Simulation summary

compound & symmetry & case & functional & result \\
\hline
Al3 Ca2 Mg1 Ni4 & P$\bar{4}$m2, tetragonal & uniaxial strain ε = -0.8% along [001] & DFT-PBEsol & volume 17.0 Å³/atom \\
Cu3 Ni3 Ru1 & I4mm, tetragonal & - & DFT-PBEsol & formation energy 0.12 eV/atom \\